Compound; Space group; System; Method; Remark; Result
amorphous gallium zinc oxide with an atomic Ga:Zn ratio of 5:1; -; "O atom (bonded to 3 Ga; 3.36 Å from the defect) at an O vacancy holding one H (charge -1; as H on metal; the missing O was bonded to 3 Ga; nearest metals Ga at 1.8 Å, Ga at 1.8 Å, Ga at 1.9 Å, Zn at 3.6 Å and Ga at 3.6 Å)"; LAK on r2SCAN geometries; "such values missed their lab check; a learned potential made the glass; metals trap two of the electrons"; ¹⁷O quadrupolar coupling constant C_Q 5.29 MHz
amorphous SiO2 surface with 4.1 OH groups per nm²; -; "band of the Si-O stretch of OH bonded to Si (the lower in wavenumber of 2 such; one mode per cell) at the reacting site after the step O-H* + SiMe3(NMe2) → O-SiMe2(NMe2)* + CH4, 1.5 nm² cell"; r2SCAN+rVV10; "not checked against measurements; one small patch, and a learned potential made the glass; noisy force constants; the product may have lower forms"; IR intensity per cell from the dynamic dipole normal to the surface 6.8 km/mol
α-gallium nitride; -; Ga-site Mn, charge +1, spin 3/2, about Cs symmetry, nucleus: Ga with 4 N at 1.93 to 2.02 Å, 3.18 Å from the atom with the most spin; PBEsol on HSE06 geometries; -; "nuclear quadrupole coupling constant (NQCC) of gallium-69 21.4 MHz; net unpaired spin inside the atomic Voronoi polyhedron 0.008 electrons"
gaseous Ru(C4H6)(CO)3; -; name: (butadiene)tricarbonylruthenium; G0W0@ωB97X-D3(BJ)//ωB97X-D3(BJ); not checked against measurements; EB of occupied level 19 (numbered from the HOMO, degenerate levels grouped) 34.6 eV
gas-phase dissociative ionization e⁻ + CrO2(OiPr)2 → CrO2(OiPr)⁺ (rearranged) + OiPr + 2 e⁻; -; -; r2SCAN-D4//ωB97X-D3(BJ); not checked against measurements; thermochemical threshold at 0 K 11.48 eV
the aqueous cleavage of the Si-N bond of Si(OH)F2-NHSiH3 (a cluster model of silicon nitride) by HF2⁻ with NH4⁺; -; 3 further explicit waters, etchant at 1 mol/L, its parts already together, associative path; ωB97M-V/C-PCM//B3LYP-D4; "this method missed its lab check; ωB97M-V's Si-N barriers are far below those from measured etch rates"; "ΔG‡ at 25 °C (maximum rise in G from the reactants or any prior minimum) 30.6 kJ/mol; common logarithm of the transition-state theory (TST) rate per bond per second with 1 molar pre-associated etchant at 25 °C 7.4"
Si(110), with one H on each top Si atom; -; "O atom (bonded to Ru; one of 2 alike) of intact adsorbed RuO4, coverage 0.80 per nm²"; r2SCAN ΔSCF on r2SCAN+rVV10 geometries; "not checked against measurements; at best metastable, as a reacted form is lower; a bond of the surface opens"; O 1s binding-energy shift excluding final-state relaxation, relative to O bound to Ru in gaseous RuO4 -1.03 eV
reaction Si2H6* → 2 SiH3* on Si-terminated NbSi2(10-12) precovered with 6.5 Br per nm²; -; 1.53 nm² cell; RPBE//rev-vdW-DF2; "the surface itself rearranges; the layer rearranges into a higher form than its reference, and a lower one may exist; only an estimate, as no saddle converged; it binds differently on the clean surface; the clean surface's value is doubtful"; change in apparent activation energy relative to the clean surface, both measured from the gas phase 2.50 eV
the reaction CCHCHCHCC* → CCCHCHCC* + H* on Ir(100); -; -; harmonic transition-state theory on optB88-vdW//rev-vdW-DF2; the same calculation in rev-vdW-DF2 missed its lab check on barriers; "200 °C forward rate constant, log10(k/s⁻¹) 8.5; 300 °C forward rate constant, log10(k/s⁻¹) 9.3; 400 °C forward rate constant, log10(k/s⁻¹) 9.9; log10 of the site-normalized backward rate constant in s⁻¹ at unit coverages, 300 °C 5.5"
m-zirconia; -; Zr-site Os, charge 0, spin 1, about C1 symmetry, nucleus: Zr with 7 O at 2.06 to 2.33 Å, 3.36 Å from the atom with the most spin; PBEsol on HSE06 geometries; "hardly checked against measurements for such a metal; the isotropic part is numerically unsure by about 3 MHz; the isotropic part lacks core polarization"; isotropic hyperfine parameter a for zirconium-91 -10.0 MHz
HfO2; Pca21; La on Hf's site next to interstitial H, charge 0, C1 symmetry, local vibrational mode: the highest of 2, mainly a stretch of O-H; r²SCAN; -; "Δω_harm (H→D at the defect) -978.9 cm^-1; harmonic H/D frequency ratio with the defect's H replaced by D 1.376; harmonic wavenumber shift Δν for ¹⁸O-for-¹⁶O substitution at one oxygen atom 0.97 Å from the defect's hydrogen -11.0 cm^-1"
non-crystalline In–Ga–Zn oxide with [In]:[Ga]:[Zn] = 1:3:2; -; "Zn atom (bonded to 5 O; to 4 O without the defect; 2.55 Å from the defect) at interstitial H (charge -1; as a hydroxyl; nearest metals Ga at 2.5 Å, Zn at 2.5 Å, Zn at 2.6 Å, Ga at 2.7 Å and In at 2.9 Å)"; r²SCAN; "not checked against measurements; a learned potential made the glass; metals trap two of the electrons, and in HSE06 such forms are almost never as stable as charge +1; includes a lasting rearrangement of the glass; without the cell's charged background, about 0.2 eV higher per unit of positive charge; with the core hole its sign may differ"; "initial-state contribution to the Zn 1s binding energy shift from the average over Zn atoms in the defect-free film -0.47 eV; defect-induced initial-state shift in the Zn 1s binding energy of the same atom -0.73 eV"
HfZrO4; Pc; Mn on Hf's site, polar orthorhombic phase, Hf and Zr in alternate (001) planes, charge 0, spin 3/2, about C1 symmetry, nucleus: Zr with 7 O at 2.03 to 2.31 Å, 3.38 Å from the atom with the most spin; DD-PBE0 on HSE06 geometries; -; net unpaired spin inside the atomic Voronoi polyhedron 0.003 electrons
amorphous In-Zn oxide (In:Zn = 1:2); -; "O atom (bonded to 1 In and 3 Zn; 3.62 Å from the defect) at an O vacancy (charge 0; the missing O was bonded to 3 In and 2 Zn; nearest metals Zn at 1.6 Å, In at 1.9 Å, In at 2.4 Å, Zn at 2.4 Å and In at 2.7 Å)"; LAK on r2SCAN geometries; "such values missed their lab check; a learned potential made the glass; includes a lasting rearrangement of the glass"; ¹⁷O quadrupolar coupling constant C_Q 3.23 MHz
bare Cu(100); -; "surface Cu atom (bonded to 8 Cu, and to Mg of the adsorbate; level with the adsorbate-free surface's top heavy atom; one of 4 alike) beside reacted MgCp2 (split into C5H5Mg (on Cu) and C5H5 (on Cu)), coverage 0.99 per nm²"; r2SCAN on r2SCAN+rVV10 geometries; other products may be lower; "Bader charge on Cu in the ground state -0.18 e; q_Bader(Cu) with the core hole (hole charge included) 0.27 e; initial-state Cu 2p3/2 CLS range over like atoms (max − min) 0.06 eV"
reaction Ru(Me-amd)2(CO)2* → Ru(Me-amd)2(CO)* + CO* on Al/Ru-terminated RuAl(110); -; Me-amd: N,N'-dimethylacetamidinate; optB88-vdW//rev-vdW-DF2; "the same calculation in rev-vdW-DF2 missed its lab check; the barrier may be too low, as DFT didn't follow the whole path"; "barrier height from the adsorbed reactant to the transition state 0.10 eV; apparent activation energy relative to the gas-phase reactant -4.05 eV"